Calculated properties

We ran HSE06 on Hg substituting for Li in Li2O in Fm-3m (1 in 32) and found that its lattice parameter a is 4.665 Å, its mean dopant–neighbour distance over the 4 closest atoms is 2.346 Å and its ΔV/V (per-atom volumes) is 6.594 %.

When the (110) surface of Ti4Rh5Al in P4/mmm, #123 (slab thickness = 6.2 Å) is calculated with r²SCAN, the average nearest-neighbor distance is 2.587 Å, the vertical distance between the film's topmost and bottommost nuclei is 4.456 Å and the smallest interatomic separation is 2.523 Å.

When the neutral Zn vacancy (V(Zn)) in BaZnAl3 in I4mm, #107 (vs. pure elements, 45 atoms/cell) is calculated with HSE06 (remark: doubtful: it includes the strain energy of another functional's geometry), the ΔEf is 1.47 eV.

When Sn substituting for Al (Sn(Al)) in ordered In0.875Al0.125As0.375Sb0.625 in P3m1, #156 (on 1 of 4 sublattice sites) is calculated with r²SCAN, the lattice parameter a is 4.495 Å, the length of lattice vector c is 29.43 Å, the mean dopant–neighbour distance over the 4 closest atoms is 2.798 Å and the ΔV/V (per-atom volumes) is 0.818 %.